a Si dangling bond with three O back bonds near the interface of SiO2 on 4H-SiC{0001} polar faces (4.6 Å into the amorphous SiO2 from interface 1, the Si face, (0001), of 4H-SiC against SiO2, total charge 0, reaction: Si-H + H2O → Si-OH + H2) was studied in HISS (remark: one path at one site in one model; not checked against measurements), where its energy of the initial state relative to the neutral passivated site alone and H2O in the gas equals -0.14 eV, its energy of the transition state relative to the neutral passivated site alone and H2O in the gas equals 1.89 eV and its energy of the final state relative to the neutral passivated site alone and H2O in the gas equals -0.87 eV.